Simulation summary

Ce3UN6 (space group R-3) by r2SCAN => volume 16.1 Å³/atom
Zr3IrS (space group Cmcm) by r2SCAN => volume 19.8 Å³/atom
SrAu2Al (space group Pnma) by r2SCAN => unscreened Drude plasma frequency ħω_p 3.44 eV, lowest of the three principal unscreened plasma energies 2.44 eV, first (lowest) plasmon energy 10.66 eV, −Re(ε)/Im(ε) at a wavelength of 633 nm 0.40, solar energy absorption of an opaque layer 38 %, daylight transmittance of a 10 nm film 31 %
Cr2SbS2 (space group P2_1/m), 121Sb Mössbauer parameters by r2SCAN => isomer shift at Sb nuclei (InSb standard) -0.66 mm/s, e²qQ for Sb 10.29 mm/s, electric field gradient Vzz at Sb -23.5 ×10²¹ V/m², EFG asymmetry (Sb) 0.08
Zr2SiAsTe2 (space group P-4m2) by r²SCAN+rVV10 => second-order elastic constant C11 165 GPa, second-order elastic constant C12 37.4 GPa, second-order elastic constant C13 23.3 GPa, second-order elastic constant C33 43.7 GPa, second-order elastic constant C44 22.7 GPa, second-order elastic constant C66 69.0 GPa
strontium tantalum oxynitride (space group Pmn2_1) by r2SCAN => occupation n_5d per Ta atom 2.5, VBM-referenced center of mass of the occupied Ta 5d partial DOS -4.35 eV, occupation n_2p per O atom 5.1, VBM-referenced center of mass of the occupied O 2p partial DOS -3.74 eV, occupation n_2p per N atom 4.3, VBM-referenced center of mass of the occupied N 2p partial DOS -2.42 eV
Y4RuIr (space group C2/c) by r2SCAN => average QTAIM charge of Y 1.34 e, average QTAIM charge of Ru -2.33 e, average QTAIM charge of Ir -3.03 e
aragonite calcium carbonate by r2SCAN => enthalpy of formation -2.43 eV per atom; vs experiment: formation enthalpy -1207.1 kJ/mol, or -2.5022 eV/atom (aragonite, 298 K)